First-principles data

With PBEsol, we obtain for Hf4Ta4Ti7Mn in P-43m a calculated electronic band gap of 0.0 eV.
With optB88-vdW, we obtain for Zn4SeTe2S in Cm (+1.6% uniaxial strain along [001], other dimensions held) an effective mass of electrons of 0.10 m_0.
Calculations on Ba2AuAg3Pb4 in P-4m2 with revTPSS yield a density of states within about 0.2 eV of the Fermi energy of 0.536 states/eV per atom.
Calculations on Sc4RhNi2Zn in R-3m with r²SCAN+rVV10 yield a density of states within about 0.2 eV of the Fermi energy of 0.592 states/eV per atom.
Calculations on Pb3Nb2TiO9 in P-3m1 with MACE-MPA-0 (machine-learned potential) yield a volume per atom of 14 Å³ per atom.
Calculations on TaNb2SiC4 in P3m1 (P3m1 configuration, 20% heteroatomic pairs) with PBEsol+DMFT yield a max. long-lived d moment (PM state) of 0.102 μ_B, a largest instantaneous d-shell moment m_inst of 1.627 μ_B and a QP mass enhancement of 1.053.
With PBEsol, we obtain for RuAu7 in Fm-3m a density of states within about 0.2 eV of the Fermi energy of 0.861 states/eV per atom.
Calculations on magnesium germanium diphosphide in I-42d (6 GPa) with LDA yield a calculated E_g^dir of 0.934 eV. Experimentally, MgGeP2 (sphalerite, F-43m) at ambient pressure has a band gap of 2.0 eV.
With PBE0, we obtain for BeCd3S2Se2 in R3m a calculated E_g^dir of 2.488 eV.
Calculations on AsOI in P-1 with DD-r²SCANH yield a calculated electronic band gap of 2.7 eV.
With r²SCAN+SOC, we obtain for BaPt3Cu2 in P6/mmm a density of states within about 0.2 eV of the Fermi energy of 0.480 states/eV per atom.
Calculations on Ag2AlGaO4 in R-3m with LDA yield a formation enthalpy of -1.9 eV/atom.